- thermal atomic layer deposition of ruthenium on Ru(0001) from alternating pulses of Ru(CH₂CHCH₂)₂(1,5-cyclooctadiene) and NH₃, doses: 10 Pa for 2 s then 100 Pa for 10 s, with 5 s purges, cod: 1,5-cyclooctadiene: a mean-field microkinetic model on rev-vdW-DF2 (worse than guessing on published processes) (remark: this model missed its lab check; the model has no sink for the precursor's carbon, so any that stays limits growth; no growth of Ru, with solid C favoured; that may be false, as this functional puts deposition too far uphill) net Ru growth per cycle (100 °C) 0.00 atoms/nm², net Ru growth per cycle (200 °C) 0.00 atoms/nm², net Ru growth per cycle (300 °C) 0.00 atoms/nm²